Relaxed structures from a DFT study of Be on Al's site next to interstitial H in AlAs (F-43m)

They can include metastable forms, forms that only their symmetry keeps from distorting, and reference structures, such as a clean host or a free molecule. Many lattices were held, and may come from another functional. Learned potentials proposed many of the starting structures, and made any amorphous part.

A supercell with the defect (31 Al, 32 As, 1 Be and 1 H atoms), relaxed in r2SCAN:
65
Lattice="0 0 11.3573 0 11.3574 0 -11.3574 0 0" pbc="T T T"
Al -5.685 0.009 0.01
Al -8.568 2.823 0.013
Al -2.827 2.826 0.002
Al -5.662 5.662 0.007
Al -0.01 5.684 0.01
Al -2.823 8.568 0.013
Al -8.461 8.46 0.054
Be -0.291 0.291 0.314
As -10.016 1.377 1.373
As -4.266 1.427 1.43
As -7.113 4.248 1.41
As -1.428 4.265 1.43
As -9.955 7.105 1.437
As -4.247 7.113 1.41
As -7.107 9.954 1.437
As -1.377 10.015 1.373
Al -8.566 0.02 2.827
Al -11.351 2.829 2.831
Al -5.69 2.842 2.846
Al -8.52 5.672 2.837
Al -2.842 5.689 2.846
Al -5.671 8.52 2.837
Al -0.02 8.566 2.827
Al -2.829 11.351 2.831
As -9.937 4.247 4.248
As -7.092 7.092 4.246
As -4.247 9.937 4.248
As -7.113 1.415 4.254
As -1.43 1.431 4.263
As -4.26 4.26 4.261
As -1.414 7.113 4.254
As -9.948 9.947 4.269
Al -5.656 0.005 5.661
Al -0.01 0.01 5.682
Al -8.521 2.838 5.68
Al -2.842 2.842 5.694
Al -5.677 5.676 5.679
Al -0.005 5.656 5.661
Al -8.514 8.514 5.656
Al -2.839 8.52 5.68
As -9.954 1.433 7.106
As -4.247 1.41 7.117
As -7.091 4.249 7.098
As -1.409 4.247 7.117
As -9.921 7.064 7.063
As -4.25 7.091 7.098
As -7.064 9.922 7.063
As -1.433 9.953 7.105
Al -8.448 0.035 8.442
Al -0.035 8.447 8.442
Al -5.673 2.833 8.526
Al -8.514 5.661 8.517
Al -2.834 5.673 8.526
Al -5.661 8.514 8.517
Al -2.819 0.014 8.572
Al -0.015 2.82 8.573
As -9.755 9.755 9.749
As -7.111 1.43 9.95
As -4.248 4.248 9.94
As -9.947 4.272 9.945
As -7.078 7.078 9.929
As -1.43 7.111 9.949
As -4.272 9.947 9.945
As -1.366 1.366 10.026
H -10.684 10.683 10.525

A supercell with the defect (31 Al, 32 As, 1 Be and 1 H atoms), relaxed in HSE06:
65
Lattice="0 0 11.3573 0 11.3574 0 -11.3574 0 0" pbc="T T T"
Al -5.684 0.009 0.01
Al -8.569 2.822 0.014
Al -2.826 2.826 0.002
Al -5.662 5.661 0.006
Al -0.01 5.684 0.01
Al -2.822 8.569 0.014
Al -8.459 8.459 0.055
Be -0.289 0.289 0.312
As -10.019 1.376 1.371
As -4.266 1.428 1.43
As -7.113 4.247 1.41
As -1.428 4.266 1.43
As -9.956 7.106 1.438
As -4.247 7.113 1.41
As -7.106 9.955 1.437
As -1.376 10.02 1.372
Al -8.567 0.021 2.827
Al -11.352 2.828 2.831
Al -5.69 2.842 2.846
Al -8.52 5.672 2.836
Al -2.842 5.69 2.846
Al -5.672 8.52 2.836
Al -0.021 8.567 2.827
Al -2.829 11.352 2.831
As -9.937 4.247 4.247
As -7.092 7.092 4.246
As -4.247 9.937 4.247
As -7.113 1.415 4.254
As -1.431 1.431 4.263
As -4.26 4.26 4.261
As -1.415 7.113 4.254
As -9.948 9.948 4.268
Al -5.655 0.005 5.66
Al -0.01 0.01 5.682
Al -8.521 2.838 5.68
Al -2.842 2.842 5.695
Al -5.677 5.676 5.679
Al -0.005 5.655 5.66
Al -8.514 8.514 5.655
Al -2.839 8.521 5.68
As -9.954 1.433 7.106
As -4.246 1.41 7.117
As -7.091 4.249 7.098
As -1.41 4.247 7.117
As -9.921 7.063 7.062
As -4.25 7.091 7.098
As -7.064 9.921 7.062
As -1.433 9.954 7.106
Al -8.446 0.035 8.441
Al -0.034 8.446 8.441
Al -5.673 2.833 8.526
Al -8.514 5.661 8.517
Al -2.834 5.673 8.526
Al -5.661 8.514 8.518
Al -2.818 0.016 8.574
Al -0.016 2.819 8.574
As -9.754 9.754 9.749
As -7.111 1.43 9.95
As -4.248 4.247 9.941
As -9.947 4.272 9.945
As -7.077 7.077 9.929
As -1.43 7.111 9.95
As -4.272 9.947 9.945
As -1.365 1.365 10.03
H -10.682 10.68 10.529

A supercell with the defect (31 Al, 32 As, 1 Be and 1 H atoms), relaxed in PBEsol:
65
Lattice="0 0 11.3573 0 11.3574 0 -11.3574 0 0" pbc="T T T"
Al -5.684 0.01 0.012
Al -8.567 2.822 0.014
Al -2.821 2.82 0.011
Al -5.664 5.665 0.006
Al -0.011 5.684 0.013
Al -2.822 8.568 0.014
Al -8.475 8.475 0.069
Be -0.259 0.26 0.297
As -10.015 1.366 1.361
As -4.264 1.423 1.436
As -7.111 4.245 1.409
As -1.423 4.262 1.436
As -9.959 7.103 1.446
As -4.245 7.111 1.409
As -7.103 9.958 1.445
As -1.365 10.016 1.361
Al -8.565 0.025 2.831
Al -11.345 2.817 2.827
Al -5.689 2.841 2.848
Al -8.517 5.668 2.838
Al -2.841 5.689 2.848
Al -5.67 8.515 2.838
Al -0.025 8.566 2.831
Al -2.819 11.344 2.825
As -9.935 4.24 4.246
As -7.09 7.088 4.249
As -4.241 9.933 4.244
As -7.114 1.418 4.259
As -1.431 1.429 4.26
As -4.259 4.259 4.263
As -1.419 7.115 4.259
As -9.947 9.948 4.268
Al -5.65 0.005 5.656
Al -0.011 0.01 5.681
Al -8.52 2.841 5.689
Al -2.841 2.841 5.695
Al -5.674 5.675 5.685
Al -0.005 5.651 5.656
Al -8.513 8.513 5.654
Al -2.842 8.52 5.689
As -9.958 1.434 7.108
As -4.244 1.408 7.118
As -1.408 4.245 7.119
As -7.089 4.252 7.107
As -9.92 7.061 7.058
As -4.252 7.089 7.108
As -7.06 9.921 7.057
As -1.435 9.958 7.107
Al -8.444 0.035 8.436
Al -0.036 8.445 8.436
Al -5.67 2.831 8.53
Al -8.516 5.665 8.522
Al -2.832 5.67 8.53
Al -5.665 8.517 8.522
Al -2.817 0.018 8.578
Al -0.018 2.818 8.578
As -9.764 9.764 9.747
As -4.244 4.244 9.946
As -9.948 4.274 9.947
As -7.09 7.09 9.937
As -4.273 9.949 9.947
As -7.111 1.43 9.951
As -1.355 1.355 10.038
As -1.43 7.111 9.951
H -10.754 10.754 10.433

A supercell with the defect (31 Al, 32 As, 1 Be and 1 H atoms), relaxed in RPBE:
65
Lattice="0 0 11.3573 0 11.3574 0 -11.3574 0 0" pbc="T T T"
Al -5.684 0.011 0.011
Al -8.569 2.823 0.014
Al -2.821 2.821 0.006
Al -5.662 5.662 0.006
Al -0.011 5.684 0.012
Al -2.822 8.569 0.015
Al -8.466 8.465 0.068
Be -0.261 0.261 0.287
As -10.018 1.365 1.36
As -4.264 1.425 1.434
As -7.112 4.246 1.409
As -1.426 4.264 1.433
As -9.958 7.103 1.445
As -4.246 7.112 1.409
As -7.104 9.959 1.444
As -1.365 10.018 1.36
Al -8.568 0.025 2.829
Al -11.347 2.819 2.823
Al -5.69 2.842 2.847
Al -8.519 5.668 2.838
Al -2.842 5.69 2.847
Al -5.67 8.517 2.837
Al -0.025 8.568 2.829
Al -2.82 11.346 2.824
As -9.938 4.24 4.246
As -7.092 7.091 4.247
As -4.242 9.935 4.244
As -7.115 1.418 4.258
As -1.431 1.431 4.26
As -4.26 4.26 4.262
As -1.417 7.115 4.257
As -9.949 9.949 4.27
Al -5.653 0.005 5.657
Al -0.012 0.012 5.681
Al -8.523 2.839 5.687
Al -2.842 2.842 5.694
Al -5.677 5.676 5.681
Al -0.006 5.653 5.657
Al -8.515 8.515 5.655
Al -2.839 8.522 5.686
As -9.959 1.434 7.11
As -4.246 1.409 7.117
As -7.09 4.25 7.102
As -1.409 4.246 7.118
As -9.92 7.063 7.06
As -4.25 7.09 7.101
As -7.062 9.92 7.061
As -1.435 9.959 7.108
Al -8.446 0.038 8.44
Al -0.037 8.447 8.44
Al -5.671 2.833 8.527
Al -8.515 5.663 8.519
Al -2.832 5.672 8.528
Al -5.663 8.515 8.519
Al -2.819 0.019 8.577
Al -0.019 2.82 8.577
As -9.759 9.759 9.754
As -4.244 4.244 9.943
As -9.948 4.274 9.946
As -7.083 7.084 9.933
As -4.273 9.948 9.946
As -7.11 1.432 9.951
As -1.357 1.357 10.034
As -1.431 7.112 9.952
H -10.725 10.724 10.493
